Calculations on CaCu5In2 in Immm with r2SCAN yield a product of resistivity and electron mean free path along the least favourable axis of 12.8 ×10⁻¹⁶ Ω m².
Calculations on ScFeSi in Pnma with r2SCAN yield a single-crystal elastic constant C11 of 203 GPa, a single-crystal elastic constant C12 of 97.2 GPa, a single-crystal elastic constant C13 of 50.7 GPa, a single-crystal elastic constant C22 of 138 GPa, a single-crystal elastic constant C23 of 80.8 GPa and a single-crystal elastic constant C33 of 207 GPa.
Calculations on Tl3Cd2SnF9 in P-3m1 with r2SCAN yield a Sn 5s orbital occupancy per atom of 1.8, a tin 5s band centre (filled states only, valence band top at zero) of -3.28 eV, a Sn 5p orbital occupancy per atom of 0.7, a tin 5p band centre (filled states only, valence band top at zero) of -5.06 eV, a F 2p orbital occupancy per atom of 5.7 and a fluorine 2p band centre (filled states only, valence band top at zero) of -4.19 eV.
With r²SCAN+U, we obtain for U3O8 in Cmmm a U 6d orbital occupancy per atom of 1.5, a uranium 6d band centre (filled states only, valence band top at zero) of -4.05 eV, a U 5f orbital occupancy per atom of 2.4, a uranium 5f band centre (filled states only, valence band top at zero) of -2.09 eV, an O 2p orbital occupancy per atom of 4.5 and an oxygen 2p band centre (filled states only, valence band top at zero) of -3.01 eV.
Calculations on Ti2V2In in I4/mmm with r2SCAN yield an EFG Vzz (Ti) of 0.11 ×10²¹ V/m², an asymmetry parameter of the electric field gradient at Ti of 0.00, a Ti NQCC (absolute value) of 0.643 MHz, a highest ν_NQR(Ti) of 0.138 MHz, an EFG Vzz (V) of 2.06 ×10²¹ V/m² and an asymmetry parameter of the electric field gradient at V of 0.00.
Calculations on MgNbRuRh in F-43m with r2SCAN yield a Bader volume averaged over Mg sites of 4.9 Å^3, a Bader volume averaged over Nb sites of 13.5 Å^3, a Bader volume averaged over Ru sites of 21.1 Å^3 and a Bader volume averaged over Rh sites of 21.1 Å^3.
Calculations on β-Cu2P2O7 with HSE06 yield a calculated energy gap of 4.2 eV.
With r²SCAN+rVV10, we obtain for C10H10Cl4I2N2O2U in C2/m a m*_DOS (electrons) of 29 m_0, an effective density of states at the conduction band edge at 300 K of 4e+21 cm⁻³, an energy separation to the next conduction band of 0.13 eV, a valence-band hole effective mass of 2.6 m_0, a m*_DOS,h of 3.6 m_0 and a hole effective density of states (Nv) at 300 K of 1.7e+20 cm⁻³.
With r2SCAN, we obtain for ScPt4ZnGa2 in P4/mmm an ε2^inter(3 eV) of 13 and an ε2^inter(5 eV) of 8.6.
With r²SCAN+rVV10, we obtain for Ag5Br5Cl2 in P-1 a mean net atomic charge of Ag from Bader analysis of 0.63 e, a mean net atomic charge of Br from Bader analysis of -0.40 e and a mean net atomic charge of Cl from Bader analysis of -0.57 e.
With r2SCAN, we obtain for SrMg2Pt3 in P6/mmm a product of resistivity and electron mean free path along the least favourable axis of 17.7 ×10⁻¹⁶ Ω m².
With r²SCAN+rVV10, we obtain for RbAg2PSe3S in Cm an EFG Vzz (P) of 0.62 ×10²¹ V/m², an asymmetry parameter of the electric field gradient at P of 0.42, an EFG Vzz (S) of 18.5 ×10²¹ V/m², an asymmetry parameter of the electric field gradient at S of 0.53, a S NQCC (absolute value) of 31.1 MHz and a highest ν_NQR(S) of 16.3 MHz.
Calculations on K3LaAc2Te6 in C2/m with r²SCAN+rVV10 yield an energy above the ground-state hull of 2 meV per atom, an E_coh of 4.23 eV per atom, a ρ of 5.11 g/cc and a formation energy with SOC of -1.746 eV per atom.
With r²SCAN+U, we obtain for CoMnAsO6 in C2/c a nearest-neighbour As–O distance of 1.82 Å, a nearest-neighbour Mn–O distance of 1.87 Å and a nearest-neighbour Co–O distance of 2.00 Å.
Calculations on WCo2Pt in I-4m2 with r2SCAN yield an on-site magnetic moment m_W of -0.08 μB.
With r2SCAN, we obtain for ZrNbO4F in P2221 a single-crystal elastic constant C44 of 84.1 GPa, a single-crystal elastic constant C55 of 38.9 GPa and a single-crystal elastic constant C66 of 40.2 GPa.